Computed values

We ran DFT (r2SCAN) on GB diffusion of Co in the Σ5 (210)[001] symmetric tilt GB of fcc Cu (remark: this method missed its lab check) and found that its migration barrier of the pair of substitutional Co and a vacancy on Cu sites (along [001]) is 0.43 eV, its migration barrier of the pair of substitutional Co and a vacancy on Cu sites (along [1-20]) is 0.43 eV, its migration barrier of the Co interstitial or interstitialcy (along [001]) is 0.71 eV and its migration barrier of the Co interstitial or interstitialcy (along [1-20]) is 0.95 eV.